First-principles data

Experiment gives unstrained Li2O (Fm-3m) a density of 2.013 g/cm³ (given as specific gravity).
Q: What does DFT-r2SCAN give for orthorhombic dilithium oxide (Pnma) (-2.4% biaxial strain in the (001) plane)?
A: The lattice constant a is 4.933 Å, the cell parameter along the b axis is 3.016 Å, the cell length c is 5.879 Å, the ρ is 2.269 g/cm3, the ⟨dNN⟩ is 1.930 Å and the shortest bond length from Li to its first coordination sphere is 1.919 Å.

Q: What does DFT-PBEsol give for hexagonal Pt₃Nb (P6₃/mmc)?
A: The incompressibility is 282 GPa.

Task: estimate the r2SCAN+rVV10 result for wolframite-type NiMoO4 (P2/c) (-2% biaxial strain in the (001) plane) (remark: not the ground state).
Answer: cell volume per atom 10.1 Å3/atom

Q: What does PET-MAD-S 1.6+D3(BJ) (machine-learned potential) give for MgHg6Te7 (R3m) (+1.6% uniaxial strain along [0001])?
A: The cell volume per atom is 34.8 Å3/atom.

Task: estimate the DFT-r2SCAN result for rhombohedral IrCdF₆ (R3̄) (remark: without LO-TO splitting).
Answer: ω_max(Γ) 626 cm⁻¹

In experiments on RuO2 (phase not stated), the resistivity is 35 μΩ cm (single crystal, 298 K, bulk).
Q: What does DFT-PBEsol give for cubic ruthenia (Pa3̄)?
A: The electron-phonon resistivity at 300 K is 19.3 micro-ohm cm.

Task: estimate the DFT-PBEsol result for tetragonal Al₂AgAsTe₂ (I4̄m2) (remark: doubtful).
Answer: static k value 11.5

Task: estimate the DFT (LDA) result for tetragonal CdK₂SiO₄ (I4̄).
Answer: average electron effective mass 0.45 m_0

Q: What does DFT-HSE06 give for orthorhombic VZrN₂ (Pmma) (on the lattice of ZrTiN2)?
A: The average DOS within approximately ±0.2 eV of the Fermi level is 0.212 states/eV per atom, the degree of spin polarisation around EF is -16.53 % and the highest spin magnetic moment among all atomic sites is 1.366 μB.

Q: What does DFT-PBEsol give for orthorhombic AlPdPt₂ (Fmmm)?
A: The ΔEf is -0.70 eV atom⁻¹.

Q: What does r2SCAN+SOC give for CuAgZnIn (F-43m)?
A: The ΔEf is 0.06 eV atom⁻¹.

Q: What does B3PW91 give for tetragonal TlMgLiF₄ (I4mm)?
A: The calculated direct band gap is 5.252 eV.